{"formula": "stack of ZrO₂ (monoclinic, (010) orientation) between TiN(001) electrodes with its oxygen content raised by 5.5 atoms/nm²", "case": "Zr atom (bonded to 7 O at 2.05 to 2.34 Å; 3.5 Å from the defect's centre; 3.2 Å into the monoclinic ZrO2(010) from the electrode's outer plane) at Y on Zr's site (2.9 Å into the monoclinic ZrO2(010) from the electrode's outer plane) in a stack", "xc": "r2SCAN ΔSCF", "remark": "atoms' shifts narrowly missed their lab check; one small model of the interface; a final state screened by an electron from the metal, up to 1 eV under the poorly screened one; the oxide's binding energies are probably too high", "difference of the Zr 3d binding energy from that of gaseous ZrF4 (the solid's counted from the Fermi level, and the gas's from the vacuum level) [eV]": -8.95}